{"formula": "Ge", "sg": "No. 227", "case": "coherent (111) twin boundary, p = 10×10²⁰ cm⁻³", "xc": "LDA on r²SCAN geometries", "remark": "not checked against measurements", "fault energy per unit area [mJ/m²]": 30.3}
{"formula": "a single Zr adatom on graphene", "xc": "rev-vdW-DF2", "remark": "the same calculation in r2SCAN+rVV10 missed its lab check on barriers", "adatom migration barrier for hopping in the most favourable direction [eV]": 0.588}
{"formula": "tetragonal rutile SnO2", "case": "Ba on the Sn site", "xc": "DD-RSH-CAM", "zero-phonon line energy E_ZPL for capture of a hole by the defect with charge -1 [eV]": 2.10, "reorganisation energy λ for hole capture by a centre of charge -1 [eV]": 1.05, "⟨ħω⟩ (h⁺ capture, initial q = -1) [meV]": 48, "Huang–Rhys factor (lower bound) for hole capture in the -1 charge state": 21.9, "classical NMP hole-capture barrier (initial charge state -1) [eV]": 0.26, "emission maximum assuming radiative hole capture by a center of charge -1 [eV]": 1.04}
{"formula": "am-Al2O3 with a surface OH concentration of 7.2 per nm²", "case": "Br atom (bonded to Si; Br-Si 2.21 Å; one of 2 alike) of intact adsorbed SiBr4, adsorption density 0.90 nm⁻²", "xc": "r²SCAN ΔSCF on r²SCAN+rVV10 geometries", "remark": "its lab check passed, but had no case like this; one small patch, and a learned potential made the glass; the surface is metastable, as it has a lower form; at best metastable, as a reacted form is lower", "Br 3d5/2 XPS peak position on a binding-energy scale zeroed at the adsorbate-free surface's vacuum level and calibrated with one measured line [eV]": 74.62}
{"formula": "RuAl", "sg": "No. 221", "case": "Ar at a vacancy trap on the Al sublattice, Ar with 7 Al and 7 Ru neighbors, one Ru leaving its site to form the antisite Ru_Al", "xc": "r²SCAN+rVV10 on rescaled r²SCAN geometries", "remark": "not checked against measurements; the small cell strains the interstitial, raising its energy; the lone vacancy reconstructs, with one Ru atom moved from its own site to a site of Al", "vacancy trapping energy of interstitial argon neglecting zero-point energy (positive when trapping is favorable) [eV]": 5.94, "zero-point-corrected vacancy binding energy E_bind of interstitial Ar (ZPE from r2SCAN, positive when binding is favorable) [eV]": 5.96}
{"formula": "SOCl2 adsorbed on the hydroxylated monoclinic ZrO2 (-111) surface (4.5 bridging OH/nm²)", "case": "coverage 0.75 per nm², reacted: split into SO (on O and Zr), HCl (with H from the surface, on Zr) and Cl (on Zr), 2 S-Cl bonds opened", "xc": "RPBE-D3//r²SCAN+rVV10", "remark": "not checked against measurements; other products may be lower", "E_ads for reactive adsorption from the gas phase (negative if exothermic) [eV]": -2.06}
{"formula": "gaseous HC3N", "case": "name: cyanoacetylene", "xc": "binary-encounter-Bethe (BEB) theory on Hartree-Fock orbitals with an ωB97M-V threshold", "remark": "not checked against measurements", "electron energy at the peak of the ionisation cross section [eV]": 80}
{"formula": "C migration (outward) at CoSi2(111) (Si termination)", "case": "2.0 C nm⁻², initial state: lowest-energy site 2.58–5.16 Å deep, final state: lowest-energy site ≤ 2.58 Å deep", "xc": "r²SCAN+rVV10 on rescaled rev-vdW-DF2 geometries", "remark": "not checked against measurements; the thin clean slab is slightly more stable with its upper planes slid; a whole plane shifted sideways, so it may depend on the slab's size; metastable, as a structure with a displaced host atom lies lower; the saddle leads to a state with a displaced host atom", "Ea (overall, without ZPE) [eV]": 0.81}
{"formula": "carbon-doped oxide (SiCOH) with one CH3 for every three Si (amorphous Si30C10O55H30 model)", "case": "one He atom, at rest in the deepest energy well of a single cell, centered 2.77 Å from the closest atom of the undisturbed matrix, with a closest contact of 2.79 Å between He and H", "xc": "r²SCAN+rVV10", "remark": "the glass is a bond-switching model", "net Bader charge of the helium atom [e]": -0.01, "greatest distance moved by any atom of the glass [Å]": 0.03, "strain energy of the glass network [eV]": 0.00}
{"formula": "O vacancy in amorphous HfO2 stack with TaN(001) electrodes and 4.8 extra O per nm²", "case": "d = 2.0 Å from the electrode's outermost plane, interface 1, 2 Hf + 1 Ta coordination, 8.0×10¹³ cm^-2", "xc": "HSE06", "remark": "one site in one model; includes another atom's leaving its site; only metastable here; only its sign was checked against measurements", "Δφbn (positive if EWF rises) [eV]": -0.05}
{"formula": "reaction MoHCp(CO)3(g) + 3/4 chd(g) → Mo(s) + 3/4 C6H6(g) + CpH(g) + 3/8 CH2CHCCH(g) + 3/2 CO2(g)", "case": "chd: 1,3-cyclohexadiene", "xc": "optB88-vdW//rev-vdW-DF2", "remark": "this method missed its lab check, putting depositions too far uphill", "ΔE_rxn (electronic) [eV]": 0.11, "Gibbs free energy of reaction at 200 °C and 1 bar partial pressure of each gas [eV]": -1.03, "Gibbs free energy of reaction at 300 °C and 1 bar partial pressure of each gas [eV]": -1.27, "Gibbs free energy of reaction at 400 °C and 1 bar partial pressure of each gas [eV]": -1.51}
{"formula": "InP", "sg": "F-43m", "case": "Fe on In's site at the intrinsic stacking fault on (111), charge 0, relative to its site in the bulk", "xc": "r²SCAN (VASP)", "remark": "not checked against measurements", "relative energy of the site with local hexagonal stacking 0.4 Å from the fault midplane on the cation-face side [eV]": 0.003, "site energy at 3.0 Å from the fault center toward the anion face (hexagonal stacking) [eV]": -0.003, "site energy at 3.9 Å from the fault center toward the cation face (cubic stacking) [eV]": 0.007, "site energy at 10.7 Å from the fault center toward the cation face (cubic stacking) [eV]": 0.001}